TaPt2 (Immm) by PBEsol => bulk modulus 284 GPa
orthorhombic AuMg3Rh2 (#65) by PET-OMat-S (machine-learned potential) => bulk modulus 105 GPa
Mg3NBi (Pm-3m) by PBEsol => bulk modulus 77 GPa
orthorhombic Nb2Ta4V (#65) by PET-OMAD-S (machine-learned potential) => bulk modulus 175 GPa
tetragonal Ge2LaMgPt (#119) by PET-OMat-S (machine-learned potential) => bulk modulus 90 GPa
monoclinic Cu2MgSe3SnTe (#8) by PBEsol => bulk modulus 57 GPa
orthorhombic Cu3Ni2Pt2Ru (#69) by PET-OMat-S (machine-learned potential) => bulk modulus 187 GPa
orthorhombic La2Pd2Si (#71) by PBEsol => bulk modulus 99 GPa
monoclinic ordered Ag2Si0.5Ge0.5S3 (#8) by PET-MAD-S 1.6 (machine-learned potential) => bulk modulus 53 GPa
orthorhombic ordered Sn0.25Si0.75O2 (#47) by rigid-ion Morse (force field) => bulk modulus 284 GPa
orthorhombic ordered In0.4Al0.6As0.6P0.4 (#44) by PET-OMat-S (machine-learned potential) => bulk modulus 63 GPa
Sr2AgAuPSb (Cm) by PET-OMAD-S (machine-learned potential) => bulk modulus 56 GPa
rhombohedral As2Ca4HI (#166) by PBEsol+D3 => bulk modulus 35 GPa
hexagonal CaIn2Ni3 (#191) by PET-OMat-S (machine-learned potential) => bulk modulus 89 GPa
hexagonal MgYZn4 (#191) by MACE-MPA-0 (machine-learned potential) => bulk modulus 59 GPa
Hf2PdIn (P4/mmm) by HSE06 => bulk modulus 120 GPa